Computed values

r2SCAN gives Al4La (I4/mmm) a density of 3.876 g/cm³, an average distance from each atom to its closest neighbor of 2.752 Å, a lattice constant a of 4.347 Å, a lattice parameter c of 11.19 Å and an average La-site bond length (16 nearest neighbors) of 3.437 Å. Experiment gives it a density of 4.08 g/cm³ (tetragonal, X-ray density) and a = 4.43 Å (BaAl4 type).
PET-OMAD-S (machine-learned potential) predicts that MgZn3Se4 (P3m1) (+4.5% biaxial strain in the (0001) plane) has a volume of 24.7 Å³ per atom.
r2SCAN gives GaInSb2 (P3m1) a volume of 31.8 Å³ per atom.
PBE predicts that CrN (Fm-3m) (in the unit cell of NbN) (remark: doubtful) has a density of states within about 0.2 eV of the Fermi energy of 0.655 states/eV per atom.
HSE03 gives BiNbO4 (Cmmm) (at 4 GPa) a calculated band-gap energy of 2.07 eV. In experiments on BiNbO4 (phase not stated) at ambient pressure, the band gap is 3.5 eV.
r2SCAN gives Si3Y5 (P6_3/mcm) (-1% strain applied along the [0001] axis) a density of states within about 0.4 eV of the Fermi energy of 0.559 states/eV per atom, a strain energy of 0.864 meV atom⁻¹ and a uniaxial tensile stress (negative in compression) of -1.163 GPa.
PBEsol predicts that Al3As2Sb (P3m1) has a volume of 25.0 Å³ per atom.
PBE0@PBE gives Bi2O2Se (I4/mmm) a calculated band-gap energy of 1.82 eV.